Calculated properties

SevenNet-l3i5+D3(BJ) (machine-learned potential) gives In2O3 in R3m an energy relative to the R-3c phase of 78.83 meV per atom. DFT (r2SCAN) predicts that LiNbO3 in C2/m (remark: doubtful: it includes the strain energy of another functional's geometry) has an energy relative to the R-3c phase of 34.55 meV per atom.